Calculated properties

compound & space group & theory & result \\
\hline
tetragonal InCuPt$_{2}$ & P4/mmm & r2SCAN & interband ε2 (0.5 eV) 61; interband ε2 (0.75 eV) 81; interband ε2 (1 eV) 36; interband ε2 (1.25 eV) 22; interband ε2 (1.5 eV) 22; interband ε2 (2 eV) 18 \\
orthorhombic Sn$_{2}$Tl$_{2}$CsCl$_{7}$ & Imm2 & r2SCAN+rVV10 & theoretical least direct gap 2.40 eV; theoretical band gap with spin-orbit coupling 2.23 eV \\
triclinic VInK$_{2}$Cl$_{6}$ & P-1 & r2SCAN+U+rVV10 & field gradient Vzz (K) 0.71 ×10²¹ V/m²; field gradient's asymmetry (K) 0.78; quadrupole coupling size (K) 1.03 MHz; highest NQR line (K) 0.566 MHz; field gradient Vzz (In) 2.66 ×10²¹ V/m²; field gradient's asymmetry (In) 0.91 \\
KPuH2Br8 & P-1 & r2SCAN+rVV10 shifted to the HSE06 gap & refractive index at long wavelengths 2.03; electronic permittivity 4.11; refractive index at 589 nm 2.07; birefringence at long wavelengths 0.068; birefringence at 589 nm 0.532; onset of direct absorption at 1 per μm 1.74 eV \\
CsRb2Bi2Cl9 & P-3m1 & r2SCAN+rVV10 & energy above hull 26 meV/atom; cohesive energy 3.13 eV/atom; density 3.83 g/cm³; formation energy with spin-orbit coupling -1.687 eV/atom \\
hexagonal AuMn$_{2}$C & P6$_{3}$/mmc & r2SCAN & wavelength (dip in reflectance) 420 nm; reflectance (dip in reflectance) 44 % \\
trigonal MoPaBaO$_{6}$ & P-31c & r2SCAN & magnetisation 0.076 T \\
triclinic C$_{6}$H$_{12}$N$_{6}$O$_{10}$Zn & P-1 & r2SCAN+rVV10 & electrons per atom (filled shells, Zn 3d) 10; band centre from the valence band top (filled shells, Zn 3d) -4.06 eV; electrons per atom (filled shells, C 2p) 2.5; band centre from the valence band top (filled shells, C 2p) -5.35 eV; electrons per atom (filled shells, O 2p) 4.7; band centre from the valence band top (filled shells, O 2p) -3.61 eV \\
tetragonal PuPdOTe$_{2}$ & P4/nmm & r2SCAN & electrons per atom (filled shells, O 2p) 4.7; band centre from the Fermi level (filled shells, O 2p) -4.88 eV; electrons per atom (filled shells, Te 5s) 1.7; band centre from the Fermi level (filled shells, Te 5s) -11.34 eV; electrons per atom (filled shells, Te 5p) 4.2; band centre from the Fermi level (filled shells, Te 5p) -2.89 eV \\
orthorhombic PuCuKS$_{3}$ & Cmcm & r2SCAN & mean Bader charge (K) 0.84 e; mean Bader charge (Cu) 0.48 e; mean Bader charge (Pu) 1.91 e; mean Bader charge (S) -1.08 e \\
InPuO4(OH)2 & P-1 & r2SCAN shifted to the HSE06 gap & onset of direct absorption at 1 per μm 3.20 eV; theoretical onset above band gap 0.18 eV; onset of direct absorption at 10 per μm 3.55 eV; direct absorption at 589 nm 0.00 per μm; efficiency of an ideal solar cell 0.5 μm thick by direct absorption 2.8 % \\
cubic Cr$_{4}$Cu$_{3}$AgO$_{12}$ & Im-3 & r2SCAN+U & volume 9.5 Å³/atom \\